Computed values

HISS gives the (110) face of hafnium vanadium oxide (HfV$_2$O$_6$) (space group C2/m) (6.5 Å slab) a highest spin moment of any atom of 0.797 μ_B.